Simulation summary

With r2SCAN+rVV10, we obtain for FE PbZr$_{0.5}$Ti$_{0.5}$O$_{3}$ (tetragonal, P4mm, (001) orientation) between the Ni-terminated faces of two NiAl(001) electrodes shorted together (17 cation planes thick, ending in (Zr,Ti)O2, ordered alloy, CsCl-type NiAl strained to fit the film, abrupt single-domain model, at the interface that the polarization points away from) (remark: not checked against measurements) an areal density of contacts between titanium in the film and nickel in the electrode of 12.6 per nm², a minimum d(Ti–Ni) across the interface (film Ti, electrode Ni) of 2.98 Å, a mean contact distance between the film's titanium and the electrode's nickel atoms of 2.98 Å, an areal density of contacts between zirconium in the film and aluminum in the electrode of 3.1 per nm², a minimum d(Zr–Al) across the interface (film Zr, electrode Al) of 3.43 Å and a mean contact distance between the film's zirconium and the electrode's aluminum atoms of 3.43 Å.